r²SCAN predicts that a Ge dangling bond (backed by two Ge and one Si) with added Cl near the interface of SiO2 on relaxed Si0.25Ge0.75(001) (depth in Si0.25Ge0.75 = 0.5 Å, relative to interface 2) (remark: one site in one model; the site was built around H, so may be tight; a lower structure may be missing; not checked against measurements) has a passivation reaction energy (negative if exothermic) exchanging atoms with Cl2 molecules (Fermi level at mid-gap of Si0.25Ge0.75) of -2.08 eV and a passivation reaction energy (negative if exothermic) from HCl, releasing 1/2 H2 (Fermi level at mid-gap of Si0.25Ge0.75) of -1.11 eV.